Computed values

When a gold interstitial defect (Au_i) in rutile MgF2 is calculated with DD-RSH-CAM (remark: the guest may have taken a host atom's site), the dNN(Au–F) at q = +3 is 1.86 Å, the dNN(Au–F) at q = +2 is 1.98 Å and the dNN(Au–F) at q = +1 is 2.16 Å.